DFT results

Q: What does GGA-PBEsol give for hexagonal cesium lead antimonide (CsPbSb) (P6$_3$mc)?
A: The enthalpy of formation is -0.31 eV/atom.